Simulation summary

r2SCAN+rVV10 shifted to the HSE06 gap run on Rb2ScPuTe4 in P2/m finished: calculated onset above band gap = 0.12 eV, onset of direct absorption at 10 per μm = 2.61 eV, direct absorption at 589 nm = 4.4 per μm, efficiency of an ideal solar cell 0.5 μm thick by direct absorption = 22.5 %
r2SCAN+rVV10 shifted to the HSE06 gap run on C10H9Br4N3Pt in P21/m finished: calculated onset above band gap = 0.15 eV, onset of direct absorption at 10 per μm = 2.47 eV, direct absorption at 589 nm = 1.1 per μm, efficiency of an ideal solar cell 0.5 μm thick by direct absorption = 19.7 %
r2SCAN shifted to the HSE06 gap run on Ca3Ce2NpN6 in C2/m finished: calculated onset above band gap = 0.00 eV, onset of direct absorption at 10 per μm = 1.85 eV, direct absorption at 589 nm = 18 per μm, efficiency of an ideal solar cell 0.5 μm thick by direct absorption = 30.2 %
r2SCAN+rVV10 shifted to the HSE06 gap run on RaGaSnH in P3m1 finished: calculated onset above band gap = 0.03 eV, onset of direct absorption at 10 per μm = 1.34 eV, direct absorption at 589 nm = 19 per μm, efficiency of an ideal solar cell 0.5 μm thick by direct absorption = 22.4 %